Simulation summary

Calculations on BaSrInNbO6 (space group F-43m) with r2SCAN yield a mean Bader charge (Ba) of 1.59 e, a mean Bader charge (Sr) of 1.66 e, a mean Bader charge (In) of 1.99 e, a mean Bader charge (Nb) of 2.86 e and a mean Bader charge (O) of -1.35 e.